Simulation summary

compound	system	method	vacuum work function [eV]
SrMgGa<sub>4</sub>	(10-10)-oriented slab, thickness: approx. 12 Å, indexing: ordered cell, substitution: In for outermost Ga	r2SCAN meta-GGA	4.15